With DFT (r2SCAN), we obtain for Ta5Cu4Ge4 [#87] a nearest neighbours (Cu–Ge) of 2.37 Å and a nearest neighbours (Ta–Ge) of 2.62 Å.

With r2SCAN+rVV10, we obtain for C14H12BF2NO2 [#9] a nearest neighbours (C–H) of 1.08 Å, a nearest neighbours (C–N) of 1.31 Å, a nearest neighbours (C–O) of 1.33 Å, a nearest neighbours (B–F) of 1.38 Å and a nearest neighbours (C–C) of 1.38 Å.

With r2SCAN+rVV10, we obtain for Tl2PbGe2S6 [#15] a nearest neighbours (Ge–S) of 2.18 Å, a nearest neighbours (Pb–S) of 2.87 Å and a nearest neighbours (Tl–S) of 3.17 Å.

Calculations on La4PtAsTe2 [P2/m] with r2SCAN+rVV10 yield a nearest neighbours (La–Pt) of 2.95 Å, a nearest neighbours (La–As) of 3.03 Å and a nearest neighbours (La–Te) of 3.25 Å.

With DFT (r2SCAN), we obtain for MgCdP2O7 [#5] a nearest neighbours (P–O) of 1.51 Å, a nearest neighbours (Mg–O) of 2.06 Å and a nearest neighbours (Cd–O) of 2.20 Å.

With DFT (r2SCAN), we obtain for KNb13O33 [C2/m] a nearest neighbours (Nb–O) of 1.77 Å and a nearest neighbours (K–O) of 2.65 Å.

Calculations on ordered TlI0.5Br1.5 [#72] with r2SCAN+rVV10 yield a nearest neighbours (I–Br) of 2.72 Å and a nearest neighbours (Tl–Br) of 3.18 Å.

With DFT (r2SCAN), we obtain for BaMg3Ag [#11] a nearest neighbours (Mg–Ag) of 2.90 Å and a nearest neighbours (Ba–Ag) of 3.27 Å.

Calculations on CaPdCuZn [R3m] with DFT (r2SCAN) yield a nearest neighbours (Cu–Zn) of 2.51 Å, a nearest neighbours (Pd–Zn) of 2.53 Å and a nearest neighbours (Ca–Cu) of 2.85 Å.

Calculations on Pt3ZnSi5 [C2/c] with DFT (r2SCAN) yield a nearest neighbours (Pt–Si) of 2.44 Å and a nearest neighbours (Pt–Zn) of 2.55 Å.

With r2SCAN+U+rVV10, we obtain for PuTiCl6 [C2/m] a nearest neighbours (Ti–Cl) of 2.41 Å and a nearest neighbours (Pu–Cl) of 2.72 Å.

With DFT (r2SCAN), we obtain for Rb2TlTaO4 [I-4] a nearest neighbours (Ta–O) of 1.86 Å, a nearest neighbours (Tl–O) of 2.65 Å and a nearest neighbours (Rb–O) of 2.75 Å.